Calculated properties

Nb2RuPtSn2 in I-42d by r²SCAN → upper limit of the phonon spectrum 271 cm-1, highest LO phonon frequency at Γ 268 cm-1, average phonon frequency 168 cm-1, Debye temperature from the mean phonon frequency 322 K, largest phonon band gap 0 cm-1, zero-point vibrational energy 31.3 meV/atom
B6O in R-3m, holes by HSE06 with spin–orbit coupling → thermopower S with 1e+18 carriers/cm³ at 600 K 618 μV K⁻¹, thermopower S with 1e+19 carriers/cm³ at 600 K 421 μV K⁻¹, thermopower S with 1e+20 carriers/cm³ at 600 K 235 μV K⁻¹, thermopower S with 1e+21 carriers/cm³ at 600 K 97 μV K⁻¹